Calculated properties

With r2SCAN+rVV10, we obtain for monoclinic HgSiSe3 [P21] a ρ_calc of 5.79 g/cc, a formation energy with respect to competing phases of 36 meV atom⁻¹ and a cohesive energy of 3.11 eV atom⁻¹. With r2SCAN with the coupling to phonons, we obtain for cubic PtZnGe [F-43m] a γ (r2SCAN) of 5.94 mJ/(mol K²). With PBEsol, we obtain for cubic Li2LaSb [Fm-3m] an electron-phonon-coupling-weighted log-average phonon energy of 11.8 meV, a London penetration depth λL in the clean limit of 45 nm, a coherence length ξ of the defect-free superconductor of 1327 nm and a twice the first moment of the Eliashberg function α²F(ω) of 187 meV². Calculations on tetragonal rhodium vanadate [I41md] (gap: own, wavelength: 589, thickness: 500) with r²SCAN yield a calculated absorption onset relative to the band gap of 0.50 eV, a calculated Kane energy EP of the lowest direct interband transition of 0.00 eV, a difference in optical absorption threshold between polarizations of 0.13 eV, an optical absorption coefficient α at 589 nm of 34.58 per μm, a photovoltaic efficiency limit for an absorber thickness of 500 nm of 6.4 % and a refractive index at 589 nm of 2.80. With r²SCAN, we obtain for rhombohedral LaZnAsO [R-3m] a net magnetic moment μ of 0.00 μ_B/atom. Calculations on rhombohedral ZnAl3ZrN5 [R3m] with an independent-particle absorption spectrum (r2SCAN+rVV10, shifted to HSE06's gap) yield an IPA optical dielectric constant of 5.41, a static birefringence Δn (IPA) of 0.043, a static refractive index in the independent-particle approximation of 2.33, a difference in optical absorption threshold between polarizations of 0.04 eV and a calculated absorption onset relative to the band gap of 1.08 eV. Calculations on tetragonal TlPbTe2Cl2 [P4mm] with a learned potential, on a structure that the potential relaxed and DFT didn't yield a mean atomic volume of the structure optimised with a machine-learned potential and not with DFT of 29.09 Å³ per atom, a MLIP formation energy (MLIP-relaxed structure, no DFT relaxation) of -0.688 eV atom⁻¹ and a MLP-predicted formation energy with respect to competing phases for a structure relaxed by the MLP only, without DFT of 44 meV atom⁻¹. With r²SCAN, we obtain for tetragonal Ga2Al4Si5P5 [P-4m2] a formation enthalpy of -0.40 eV atom⁻¹. Calculations on orthorhombic thorium diarsenide [Pnma] with r2SCAN+rVV10 yield a ρ_calc of 8.81 g/cc, a formation energy with respect to competing phases of -19 meV atom⁻¹, a cohesive energy of 5.39 eV atom⁻¹ and a density of states at the Fermi level of 0.06 per eV per atom. With PBE, we obtain for tetragonal LaThH8 [P4/mmm] a formation enthalpy of -0.22 eV atom⁻¹. With r2SCAN+rVV10, we obtain for monoclinic Sc2HfSe4 [P2/m] a volume per atom of 22.0 Å³ per atom. Calculations on monoclinic potassium bismuth sulfide [P21/c] with r2SCAN+rVV10 yield a dn_avg/dP of 59.73 10⁻³ per GPa, a highest photoelastic stress coefficient of 126.15 per TPa, a largest longitudinal-mode acousto-optic figure of merit of 1136.37 10⁻¹⁵ s³/kg and a max. Brillouin FOM (n⁷p²/ρv) of 4755 10⁻⁹ m² s/kg.